Calculated properties

SnSi3CGe3 [Cm], +2% axial strain in the [100] direction by PBE (remark: doubtful: so small a gap may close between the k-points) => computed band gap 0.09 eV
cerium hexaboride [Pm-3m] by PET-OMat-S (machine-learned potential) => lowest optical phonon at the zone centre (negative if imaginary) 141.9 cm⁻¹
CsCl-type SiRu, ε_biax = -1.6% in the (001) plane by r2SCAN => density of states within about 0.2 eV of the Fermi level 0.103 states/eV per atom
9R lithium metal [R-3m], +2% axial strain in the [0001] direction by LDA => density of states within about 0.2 eV of the Fermi level 0.499 states/eV per atom, mean Fermi velocity 7.661 10⁵ m/s
LiMnZrF7 [Cmcm] by PBE+U => largest spin moment on one atom 4.690 μB
In2Ga3AuSb6 [P3m1] by LDA => density of states within about 0.4 eV of the Fermi level 0.278 states/eV per atom
LaNiO3 [Pm-3m] by WC => computed band gap 0.00 eV; vs observed: LaNiO3 (phase not stated): band gap = 0 eV (metallic, no gap)
Hf2Zr2TiN5 [Immm], ε_biax = -1% in the (010) plane by PET-OMat-S (machine-learned potential) => energy relative to the unstrained cell 4.087 meV/atom, mean in-plane stress, positive in tension -5.820 GPa
Pb2ZrHfO6 [Pm] by LDA (remark: doubtful: it includes the strain energy of another functional's geometry) => energy relative to the Pmm2 structure -1.88 meV/atom
PdNiIn3 [P3m1], -1.5% axial strain in the [0001] direction by PBEsol => volume 18.4 Å³/atom
GeHfSiO6 [P1] by PBE0@PBE => computed band gap 7.10 eV
HfGe4SiN8 [R3m], (10-10)-plane biaxial strain: +1.6%, cell clamped out of plane by HSE06@PBE => computed smallest direct gap 2.731 eV
sulvanite copper niobium sulfide by PET-MAD-S 1.6 (machine-learned potential) => shear modulus (Hill average) 26.85 GPa, Young's modulus (Hill average) 65.88 GPa, elastic constant C11 94.34 GPa, elastic constant C12 13.15 GPa, elastic constant C44 20.24 GPa, Poisson's ratio (Hill average) 0.227
MnCoFe2 [C2/m] by MEAM (force field) => volume 11.7 Å³/atom
Mg2Be2TeSe3 [R3m] by PET-OMat-S (machine-learned potential) (remark: without LO-TO splitting) => highest zone-center phonon frequency 524 cm-1
ordered Hf0.25Zr0.75S2 [Amm2] by PBE => computed smallest direct gap 0.948 eV
CaAuGe [P-62m] by LAK (remark: doubtful) => density of states within about 0.2 eV of the Fermi level 0.447 states/eV per atom
WVSTe3 [P3m1] by PBE (remark: doubtful: it includes the strain energy of another functional's geometry) => formation energy -0.37 eV/atom
wurtzite gallium arsenide by GFN1-xTB (tight binding) => shear modulus (Hill average) 29.52 GPa, Young's modulus (Hill average) 75.09 GPa, elastic constant C11 97.96 GPa, elastic constant C12 37.30 GPa, elastic constant C13 26.57 GPa, elastic constant C33 117.0 GPa; vs observed: GaAs (zincblende, F-43m): shear modulus = 48.8 GPa (isotropic polycrystal average), Young's modulus = 120 GPa
Ni2AlO4 [Fd-3m] by PBE => net magnetic moment 0.43 μB/atom
ordered Cd0.5Hg0.5Te [P3m1], [11-20], [1-100] shear strain component = +5.4% by PBE => energy relative to the unstrained cell 3.783 meV/atom, shear stress 0.635 GPa
KAsGeO [R3m] by MACE-MPA-0 (machine-learned potential) (remark: doubtful: it relaxed to a cell whose proportions differ from the given one's by over 8%) => elastic constant C44 0.63 GPa, Poisson's ratio (Hill average) 0.372
Cs3Gd2Br9 [R-3c] by PBE+U => net magnetic moment 1.00 μB/atom
CsAuBr2Cl [Cm] by HSE06@PBE (remark: doubtful: the step to a band edge, which was taken from another method's bands, may not hold here) => computed band gap 0.66 eV
Ge4SSeTe2 [Pm], [100], [010] shear strain component = +1.12% by rev-vdW-DF2 => hole mass (harmonic mean over directions) 0.197 m_e, energy relative to the unstrained cell 0.385 meV/atom, shear stress 0.432 GPa
MoO3, sheet by HSE06 => computed smallest direct gap 4.118 eV
Pb3SSe2 [C2/m], ε_biax = +2.4% in the (001) plane by r2SCAN => computed smallest direct gap 0.690 eV
W2Mo2S7Se [Cm] by rev-vdW-DF2 => hole mass (harmonic mean over directions) 0.700 m_e
KLuTi2O6 [Amm2] by r2SCAN => mean electron effective mass 1.54 m_e
CoNi2TeO6 [R3] by PBEsol => net magnetic moment 0.30 μB/atom
Ga4TeSeS2 [Fmm2] by MACE-MPA-0 (machine-learned potential) => lowest optical phonon at the zone centre (negative if imaginary) -51.17 cm⁻¹
Ti2Si3C3Sn2 [P3m1] by rev-vdW-DF2 => density 4.875 g/cm³, mean distance to the nearest neighbour 2.112 Å, lattice constant a 3.150 Å, lattice constant c 17.97 Å, mean distance from the Ti site to its first shell of neighbours 2.938 Å